Q: What does r²SCAN+rVV10 give for the 193Ir Mössbauer effect in B1 Ca2 Ir1 [R3m]?
A: The δ(Ir) relative to metallic Ir is 2.19 mm/s.

Q: What does DFT (r2SCAN) give for the 193Ir Mössbauer effect in Ir1 Mo1 Ni1 [P21/m]?
A: The δ(Ir) relative to metallic Ir is 1.29 mm/s.

Q: What does DFT (r2SCAN) give for the 193Ir Mössbauer effect in Cu1 Ir2 Mg3 [Cmmm]?
A: The δ(Ir) relative to metallic Ir is -0.29 mm/s.

Q: What does DFT (r2SCAN) give for the 193Ir Mössbauer spectrum of Ba2IrGa7 [P-4m2]?
A: The δ(Ir) relative to metallic Ir is 0.06 mm/s.

Q: What does DFT (r2SCAN) give for the 193Ir Mössbauer effect in alpha-sodium iridate?
A: The δ(Ir) relative to metallic Ir is -1.04 mm/s.

Task: estimate the DFT (r2SCAN) result for the 193Ir Mössbauer effect in Ir1 Ni1 Y2 Zn1 [Imm2].
Answer: δ(Ir) relative to metallic Ir 1.70 mm/s

Task: estimate the DFT (r2SCAN) result for the 193Ir Mössbauer effect in Hg2 Ir1 Na3 O6 [C2/m].
Answer: δ(Ir) relative to metallic Ir 0.20 mm/s

Task: estimate the DFT (r2SCAN) result for the 193Ir Mössbauer effect in B3 Ir3 Ni1 [R-3].
Answer: δ(Ir) relative to metallic Ir -0.28 mm/s

Q: What does DFT (r2SCAN) give for the 193Ir Mössbauer spectrum of LaIrSn3 [I4mm]?
A: The δ(Ir) relative to metallic Ir is -0.49 mm/s.

Q: What does r²SCAN+rVV10 give for the 193Ir Mössbauer effect in Br3 Cl1 Ir1 [Cc]?
A: The δ(Ir) relative to metallic Ir is -1.09 mm/s.

Q: What does DFT (r2SCAN) give for the 193Ir Mössbauer effect in Fe3 Ir1 [P4/mmm]?
A: The δ(Ir) relative to metallic Ir is 0.70 mm/s.

Task: estimate the DFT (r2SCAN) result for the 193Ir Mössbauer effect in Ga1 Ir1 Nb1 Ni1 [I-4m2].
Answer: δ(Ir) relative to metallic Ir 0.81 mm/s

Q: What does DFT (r2SCAN) give for the 193Ir Mössbauer effect in Ga2 Ir1 Pd1 Sr1 [P4/nmm]?
A: The δ(Ir) relative to metallic Ir is -0.24 mm/s.

Q: What does DFT (r2SCAN) give for the 193Ir Mössbauer spectrum of Y3Ir2Ga [P4/mmm]?
A: The δ(Ir) relative to metallic Ir is 1.43 mm/s.

Task: estimate the r²SCAN+rVV10 result for the 193Ir Mössbauer spectrum of La6Ir2TeSe3 [C2/m].
Answer: δ(Ir) relative to metallic Ir 3.67 mm/s

Q: What does DFT (r2SCAN) give for the 193Ir Mössbauer effect in Ir2 Nb1 Ti3 [Cmmm]?
A: The δ(Ir) relative to metallic Ir is 1.35 mm/s.

Task: estimate the DFT (r2SCAN) result for the 193Ir Mössbauer effect in B4 Ir4 Nd1 [P42/n].
Answer: δ(Ir) relative to metallic Ir 0.08 mm/s

Task: estimate the DFT (r2SCAN) result for the 193Ir Mössbauer effect in Ca1 Hf1 Ir2 Ta1 [I-4m2].
Answer: δ(Ir) relative to metallic Ir 2.79 mm/s

Q: What does DFT (r2SCAN) give for the 193Ir Mössbauer effect in Ir1 P1 Te1 [P213]?
A: The δ(Ir) relative to metallic Ir is -0.19 mm/s.

Q: What does DFT (r2SCAN) give for the 193Ir Mössbauer effect in Ir4 Mg1 Ti1 Zn2 [P4/mmm]?
A: The δ(Ir) relative to metallic Ir is -0.33 mm/s.

Task: estimate the DFT (r2SCAN) result for the 193Ir Mössbauer spectrum of CaIrZnGa [Cmc21].
Answer: δ(Ir) relative to metallic Ir 0.93 mm/s

Q: What does DFT (r2SCAN) give for the 193Ir Mössbauer effect in Co1 Ir1 O6 Pt1 [P-31c]?
A: The δ(Ir) relative to metallic Ir is 0.41 mm/s.

Q: What does DFT (r2SCAN) give for the 193Ir Mössbauer spectrum of IrSn [P6/mmm]?
A: The δ(Ir) relative to metallic Ir is -1.24 mm/s.

Q: What does DFT (r2SCAN) give for the 193Ir Mössbauer effect in Ge2 Ir1 La1 Rh1 [P4/nmm]?
A: The δ(Ir) relative to metallic Ir is 0.72 mm/s.

Task: estimate the DFT (r2SCAN) result for the 193Ir Mössbauer effect in Ca3 Ga3 Ir1 [C2/m].
Answer: δ(Ir) relative to metallic Ir 0.47 mm/s

Q: What does DFT (r2SCAN) give for the 193Ir Mössbauer effect in Co2 Ir3 Rh1 [R-3m]?
A: The δ(Ir) relative to metallic Ir is 0.49 mm/s.

Task: estimate the DFT (r2SCAN) result for the 193Ir Mössbauer effect in Au1 Ir1 N1 Sr2 [P4/mmm].
Answer: δ(Ir) relative to metallic Ir 1.61 mm/s

Task: estimate the DFT (r2SCAN) result for the 193Ir Mössbauer spectrum of TiIrCu [Cmcm].
Answer: δ(Ir) relative to metallic Ir 1.85 mm/s

Task: estimate the DFT (r2SCAN) result for the 193Ir Mössbauer effect in Ga1 Ir1 Li4 O6 [C2].
Answer: δ(Ir) relative to metallic Ir 0.01 mm/s

Q: What does DFT (r2SCAN) give for the 193Ir Mössbauer effect in Ir1 Mg2 Zn3 [R-3m]?
A: The δ(Ir) relative to metallic Ir is -0.33 mm/s.

Q: What does DFT (r2SCAN) give for the 193Ir Mössbauer spectrum of AcIrBeN [P4/nmm]?
A: The δ(Ir) relative to metallic Ir is 1.08 mm/s.

Task: estimate the DFT (r2SCAN) result for the 193Ir Mössbauer effect in Ga2 Ir1 La1 [P21/m].
Answer: δ(Ir) relative to metallic Ir 0.69 mm/s